| Compound | Space group | Method | Remark | Highest phonon wavenumber at q = 0 (without LO–TO splitting) [cm^-1] |
|---|---|---|---|---|
| LaY15O24 | C2 | DFT-r2SCAN | without LO-TO splitting | 588 |